crystal  system  method  remark  result
gaseous BCl2(py)  name: dichloro(pyridine)boron  ωB97M-V//ωB97X-D3(BJ)  not checked against measurements  EA (adiabatic) 0.82 eV
gaseous CH3CNH  -  ωB97M-V//ωB97X-D3(BJ)  not checked against measurements  EA (adiabatic) 0.48 eV
gaseous SF5Cl  name: chloropentafluorosulfur  r²SCAN-D4//ωB97X-D3(BJ)  this method's mean absolute error is over its lab check's limit  EA (adiabatic) 2.89 eV
gaseous RuBr4  name: ruthenium tetrabromide  r²SCAN-D4//ωB97X-D3(BJ)  not checked against measurements; a ground state's spin is unsure  EA (adiabatic) 3.76 eV; anion VDE 4.01 eV
gaseous SeS  name: selenium monosulfide  ωB97M-V//ωB97X-D3(BJ)  -  EA (adiabatic) 1.84 eV
gaseous Mo(OAc)2  name: bis(acetato)molybdenum  ωB97M-V//ωB97X-D3(BJ)  not checked against measurements; a ground state's spin is unsure  EA (adiabatic) 0.24 eV; anion VDE 2.21 eV
gaseous ZnMe2(SMe2)  name: (dimethyl sulfide)dimethylzinc  ωB97M-V//ωB97X-D3(BJ)  not checked against measurements; the ion is at best metastable; a dipole-bound anion wouldn't show in this basis  AEA to a weakly bound anionic complex of fragments 0.00 eV
gaseous ScH(NH2)  name: amidohydridoscandium  ωB97M-V//ωB97X-D3(BJ)  not checked against measurements  EA (adiabatic) 0.61 eV
gaseous VI  name: vanadium monoiodide  B2GP-PLYP-D3(BJ)//ωB97X-D3(BJ)  not checked against measurements; a ground state's spin is unsure  EA (adiabatic) 1.25 eV
gaseous GeMe3(OPh)  name: trimethyl(phenoxy)germane  PBE0-D3(BJ)//ωB97X-D3(BJ)  not checked against measurements; the ion is at best metastable  EA (adiabatic) -0.54 eV; anion VDE 2.07 eV
gaseous Ta(NtBu)(NEtMe)3  name: (tert-butylimido)tris(ethylmethylamido)tantalum (TBTEMT)  B2GP-PLYP-D3(BJ)//ωB97X-D3(BJ)  not checked against measurements; the ion is at best metastable  EA (adiabatic) -0.56 eV; anion VDE 0.34 eV
gaseous Zr(OMe)3(CO)  name: carbonyltrimethoxozirconium  ωB97M-V//ωB97X-D3(BJ)  not checked against measurements  EA (adiabatic) 0.84 eV
gaseous CF3  name: trifluoromethyl radical  r²SCAN-D4//ωB97X-D3(BJ)  this method's mean absolute error is over its lab check's limit  EA (adiabatic) 1.51 eV
gaseous Zr(NH2)2(NMe2)2  name: diamidobis(dimethylamido)zirconium  PBE0-D3(BJ)//ωB97X-D3(BJ)  not checked against measurements; more diffuse functions might bind the anion more; the ion is at best metastable  EA (adiabatic) -0.45 eV; anion VDE 0.25 eV
gaseous ZnEt(OSiMe3)  name: ethyl(trimethylsiloxo)zinc  ωB97M-V//ωB97X-D3(BJ)  not checked against measurements; the ion is at best metastable  EA (adiabatic) -0.02 eV; anion VDE 1.04 eV
gaseous COF2  name: carbonyl fluoride  B2GP-PLYP-D3(BJ)//ωB97X-D3(BJ)  not checked against measurements  EA (adiabatic) 0.05 eV; anion VDE 2.04 eV